{"compound": "an isolated pair of neutral Te and Xe atoms", "system": "lowest electronic state found, relative to the separate atoms", "method": "scalar-relativistic MP2", "remark": "not checked against measurements", "V(r = 0.8 Å) [eV]": 808.0, "V(r = 0.9 Å) [eV]": 518.8, "V(r = 1 Å) [eV]": 336.2, "V(r = 1.1 Å) [eV]": 223.6, "V(r = 1.2 Å) [eV]": 152.8, "V(r = 1.3 Å) [eV]": 106.4}
{"compound": "two-atom system of uncharged Cu and Re in free space", "system": "lowest-lying state found, measured from the free-atom dissociation limit", "method": "scalar-relativistic ωB97M-V", "remark": "not checked against measurements; lacks spin-orbit coupling, which matters here", "V(r = 1 Å) [eV]": 150.2, "V(r = 1.1 Å) [eV]": 92.40, "V(r = 1.2 Å) [eV]": 57.68, "V(r = 1.3 Å) [eV]": 36.51, "V(r = 1.4 Å) [eV]": 23.34, "V(r = 1.5 Å) [eV]": 15.05}
{"compound": "two-atom system of uncharged Ti and Kr in free space", "system": "lowest-lying state found, measured from the free-atom dissociation limit", "method": "scalar-relativistic r²SCAN", "remark": "not checked against measurements; r2SCAN's free Ti atom has a configuration that isn't the lowest in CCSD(T)", "V(r = 1.5 Å) [eV]": 19.53, "V(r = 1.6 Å) [eV]": 13.49, "V(r = 1.8 Å) [eV]": 6.449, "V(r = 2 Å) [eV]": 2.974, "V(r = 2.2 Å) [eV]": 1.316, "V(r = 2.4 Å) [eV]": 0.559}
{"compound": "two-atom system of uncharged Se and Sr in free space", "system": "lowest-lying state found, measured from the free-atom dissociation limit", "method": "scalar-relativistic PBE0", "remark": "not checked against measurements", "V(r = 0.3 Å) [eV]": 8254.4, "V(r = 0.35 Å) [eV]": 5583.7, "V(r = 0.4 Å) [eV]": 3868.1, "V(r = 0.45 Å) [eV]": 2769.1, "V(r = 0.5 Å) [eV]": 2055.7, "V(r = 0.6 Å) [eV]": 1125.4}